Q: What does DFT-r2SCAN give for TaMg2N3 (space group Cmc21)?
A: The bulk elastic modulus is 132 GPa.